{"compound": "uncharged 180° domain wall in an NbOI2-type monolayer of NbOCl2", "system": "at +2% strain along the metal-oxygen chain axis with the other axis held, started between two pairs of chains, two walls per 2 cells", "method": "GGA-PBEsol", "remark": "not checked against measurements; the wall may be at a saddle, and functionals differ widely", "DW energy EDW (negative if the striped state is preferred) [meV/Å]": 0.67, "maximum polar displacement between domain walls normalized to the single-domain value": 1}
{"compound": "Cu2O(100) surface bearing 5.6 bridging OH groups per nm², representing the native oxide of copper", "system": "reaction AlMe3 → AlMe2* + Me* (AlMe3 = trimethylaluminium), A = 1.43 nm² per cell", "method": "r²SCAN+rVV10", "remark": "this method missed its lab check on barriers; the saddle covers only part of the step", "activation barrier from the adsorbed state [eV]": 1.04, "saddle-point energy relative to the isolated reactants [eV]": -0.39}
{"compound": "Al", "space_group": "Fm-3m", "system": "Co on Al's site at the 1/2⟨110⟩ edge dislocation, Burgers vector 1/2⟨110⟩, line along ⟨112⟩, glide plane (111), one defect per 9.8 Å of line", "method": "GGA-PBEsol", "remark": "the same calculation in r2SCAN missed its lab check", "defect–dislocation interaction energy, with attraction counted as positive [eV]": 0.39}
{"compound": "As-doped wurtzite Al0.75Sc0.25N (8.33% anion substitution)", "system": "zero stress, single Al36Sc12N44As4 SQS, monodomain state", "method": "HSE", "remark": "the same calculation in r2SCAN+rVV10 missed its lab check", "piezoelectric coefficient d33 [pm/V]": 13.1, "piezoelectric coefficient d31 [pm/V]": -4.4, "piezoelectric coefficient d15 [pm/V]": -2.1, "effective d33,f of a film clamped by its substrate, along c [pm/V]": 9.15}
{"compound": "gas-phase dissociative electron attachment e⁻ + MoOCl(NEtMe) → MoCl(NEtMe)⁻ + O", "method": "B2GP-PLYP-D3(BJ)//ωB97X-D3(BJ)", "remark": "not checked against measurements; a ground state's spin is unsure", "Eth (thermochemical, 0 K) [eV]": 5.77}
{"compound": "S substituting for Si at the (112)[1-10] symmetric tilt grain boundary in C11b MoSi2", "system": "one solute atom per 0.82 nm²", "method": "r²SCAN", "remark": "not checked against measurements", "energy of the solute at its most stable segregation site minus that on a substitutional site in bulk MoSi2 [eV]": -1.11}
{"compound": "SiBrCl3/NbSi2(10-12) (Si-terminated)", "method": "rev-vdW-DF2", "remark": "this method missed its lab check on binding energies", "Gibbs free energy change on adsorption (harmonic) at 200 °C and 10 Pa [eV]": 0.82, "Gibbs free energy change on adsorption (harmonic) at 300 °C and 10 Pa [eV]": 1.07, "Gibbs free energy change on adsorption (harmonic) at 400 °C and 10 Pa [eV]": 1.32}
{"compound": "a-TiO2 (4.1 OH/nm²)", "system": "reaction Ru(tmm)(CO)3 → Ru(tmm)(CO)2* + CO (Ru(tmm)(CO)3 = tricarbonyl(trimethylenemethane)ruthenium) at a full inhibitor layer of 3-hexyne (bound by hexyne + H* → C6H11*; 2.7 per nm²), less one molecule per cell,, 1.46 nm² periodic slab, gas held at 10 Pa", "method": "transition-state theory on optB88-vdW//r²SCAN+rVV10", "remark": "not checked against measurements; an unconfirmed saddle; one patch of a glass that a learned potential made; with estimated vibrations", "log10(k/s⁻¹) from the adsorbed state at 250 °C": -2.3}
{"compound": "the gas-phase dissociative electron attachment e⁻ + TeCl(SH) → TeCl + SH⁻", "method": "B2GP-PLYP-D3(BJ)//ωB97X-D3(BJ)", "remark": "not checked against measurements", "Eth (thermochemical, 0 K) [eV]": 0.00}
{"compound": "IGZO", "space_group": "P2/m, No. 10", "system": "complex formed by Li replacing Zn and N replacing O (Li_Zn–N_O), Ga and Zn ordered in rows, charge +1, spin 1/2, on the O site with 2 Ga and 2 Zn at a mean 2.03 Å, about C1 symmetry, nucleus: Ga with 3 O at 1.82 to 1.84 Å and 1 N at 1.90 Å, 1.9 Å from the atom with the most spin", "method": "r²SCAN on HSE06 geometries", "remark": "this charge is never the stable one; the isotropic part lacks core polarization; in a test radical the isotropic part was over 25% off the all-electron value", "Fermi contact term for ⁶⁹Ga [MHz]": -65.0, "⁶⁹Ga anisotropic hyperfine parameter b (A∥ = a + 2b) [MHz]": 2.76}
{"compound": "the reaction Ru(dmbd)(CO)3(g) + 2 CH3CH(CH3)OH(g) → Ru(s) + 2 CH3C(CH3)O(g) + 2 CH3CCH(g) + 3 HCHO(g)", "system": "dmbd: 2,3-dimethylbutadiene", "method": "r²SCAN+rVV10//rev-vdW-DF2", "remark": "this method missed its lab check, putting depositions too far uphill", "electronic contribution to the reaction energy [eV]": 7.51, "Gibbs free energy of reaction at 200 °C and 1 bar partial pressure of each gas [eV]": 3.76, "Gibbs free energy of reaction at 300 °C and 1 bar partial pressure of each gas [eV]": 3.09, "Gibbs free energy of reaction at 400 °C and 1 bar partial pressure of each gas [eV]": 2.42}
{"compound": "gas-phase reaction Mo(N(CH3)2)4 → MoH(N(CH3)2)3 + CH3NCH2", "method": "RPBE//PBE0-D3(BJ)", "remark": "not checked against measurements; a ground state's spin is unsure", "ΔH_rxn at 298 K [kJ/mol]": 129.0}
{"compound": "wz-CoO(0001) with 5.7 bridging OH nm⁻², as a model of the native oxide on cobalt", "system": "inhibitor layer of (dimethylamino)trimethylsilane (bound by SiMe3(NMe2) + H* → SiC3H9* + C2H7N), A = 1.40 nm² per cell", "method": "optB88-vdW//r²SCAN+rVV10", "remark": "r2SCAN+rVV10 missed its lab check on layers' densities and losses; this layer may not form; this method nearly closes the oxide's gap", "ΔE_rxn per added molecule, 0 → 0.7 nm⁻² [eV]": -0.90, "ΔE_rxn per added molecule, 0.7 → 1.4 nm⁻² [eV]": -0.89, "ΔE_rxn per added molecule, 1.4 → 2.1 nm⁻² [eV]": -1.12, "ΔE_rxn per added molecule, 2.1 → 2.8 nm⁻² [eV]": -1.27, "ΔE_rxn per added molecule, 2.8 → 3.6 nm⁻² [eV]": 1.12}
{"compound": "vacancy-compensated Ni-doped Pca2₁ Hf0.5Zr0.5O2, Ni on 6.25% of cation sites and vacancies on 3.12% of O sites", "system": "cell relaxed to zero stress, single Hf15Zr15Ni2O62 SQS, all units switched together via the tetragonal structure", "method": "HSE06 on r²SCAN+rVV10 geometries", "remark": "the tetragonal structure is distorted", "computed band gap Eg (at the transition state) [eV]": 4.77}
{"compound": "the aqueous cleavage of the Ga-As bond of GaCl2(H2O)-AsH2 (a cluster model of GaAs) by HF", "system": "3 further explicit waters, etchant at 1 mol/L, a path on which the metal first binds the new group", "method": "B3LYP-D4/C-PCM", "remark": "this method missed its lab check; the metal has fewer neighbors than in many solids, so may react far more easily than its film; the metal may hold too few waters; ωB97M-V's barriers on metals are below measured ones", "Gibbs free energy rise ΔG (25 °C, between the two barrier-defining points of ωB97M-V) [kJ/mol]": 36.2}
{"compound": "dissociation of adsorbed SiN into adsorbed N and Si on Ir(211)", "method": "RPBE//rev-vdW-DF2", "forward barrier Ea,fwd, referenced to the adsorbed reactant [eV]": 0.70}
{"compound": "F-43m SiGe with [Tl_Ge] = 1.5×10²¹ cm⁻³ (6.25% of Ge sites)", "system": "neutral dopants arranged periodically in an ordered alloy, fixed undoped r2SCAN cell, without spin-orbit interaction", "method": "HSE06 on r²SCAN geometries", "remark": "not checked against measurements; the mass is rough, as the band is strongly mixed", "v_doped/v_undoped (band velocity at the Fermi surface, supercell folding corrected)": 1.01}
{"compound": "pristine Cu(111)", "system": "reaction Ru(tmm)(CO)3 → Ru(tmm)(CO)2* + CO* (Ru(tmm)(CO)3 = tricarbonyl(trimethylenemethane)ruthenium) at a full inhibitor layer of hexafluoroacetylacetone (enol) (bound by Hhfac → C5HO2F6* + ½ H2; 2.7 per nm²), 1.48 nm² periodic slab, gas held at 10 Pa", "method": "transition-state theory on r²SCAN+rVV10", "remark": "not checked against measurements; a higher saddle may lie on the way; a product has no bond to the surface, and might desorb; from a constrained structure, not a true saddle; the inhibitors move aside, over an unknown barrier; the product can fall back, so it assumes a further step that takes 1 s; with estimated vibrations", "log10(net TOF / s⁻¹) at 150 °C, without competing reactions": -23.4, "log10(net TOF / s⁻¹) at 250 °C, without competing reactions": -21.5, "log10(net TOF / s⁻¹) at 350 °C, without competing reactions": -20.1}
{"compound": "gaseous Se(NH2)(OiPr)⁺", "system": "doublet, cation of: amido(isopropoxo)selenium", "method": "ωB97X-D3(BJ)", "remark": "the ion is at best metastable", "Se–N interatomic distance [Å]": 1.749, "Se–O interatomic distance [Å]": 1.714, "N–Se–O angle [degrees]": 95}
{"compound": "the reactant complex of the gas-phase ligand exchange ReCl5 + Si2H6 → ReHCl4 + SiH3SiH2Cl", "system": "triplet", "method": "ωB97X-D3(BJ) (ωB97X-V for some structures)", "entropy change from the isolated reactants at 298 K and 1 bar [J/(mol K)]": -141.2}
{"compound": "reaction MoCp(NO)* → Mo(NO)* + (Cp)* on Mo(110)", "method": "harmonic transition-state theory on RPBE//rev-vdW-DF2", "remark": "a ligand is bound by another atom than usual; the path may rise further; only an estimate, as no saddle converged", "log10 of the site-normalized backward rate constant in s⁻¹ at unit coverages, 300 °C": 7.5}
{"compound": "RuF4 on Al-terminated RuAl(100) with 7.4 C atoms per nm² preadsorbed", "system": "in-plane cell area 1.07 nm²", "method": "optB88-vdW//rev-vdW-DF2", "remark": "the same calculation in rev-vdW-DF2 missed its lab check on clean surfaces; the surface itself rearranges; the layer rearranges into a lower form than its reference; the layer has a lower arrangement that the search missed; the search may have missed a lower arrangement of the layer", "binding energy to the surface (negative if bound) [eV]": -7.18, "ΔE_ads relative to the clean surface (positive = weaker adsorption) [eV]": 1.45}
{"compound": "interstitial F at the Σ3 (111)[1-10] symmetric tilt grain boundary in CsCl-type NiAl", "system": "1.76 solute atoms/nm²", "method": "PBEsol + Landauer transport", "remark": "the same calculation in r2SCAN missed its lab check on pure metals' clean boundaries; may not be converged", "ΔγGB (specific resistance change from the clean GB) [fΩ m²]": 0.173, "area-normalized resistance [fΩ m²]": 0.852, "mean electron reflectivity [%]": 48.0, "Landauer G/A [×10¹⁵ S/m²]": 0.5635}
{"compound": "indium-doped SiGe (F-43m) with a dopant concentration of 7.3×10²⁰ atoms/cm³ (3.12% of the germanium replaced)", "system": "neutral dopants arranged periodically in an ordered alloy, fixed undoped r2SCAN cell, without spin-orbit interaction", "method": "TASK on r²SCAN geometries", "remark": "the same calculation in HSE06 missed its lab check", "rigid-band m*_opt of the dopant-free host at matched hole concentration [m0]": 0.293, "bare plasma frequency ωp of the pristine host under rigid-band p-type doping to the same carrier density [eV]": 1.86}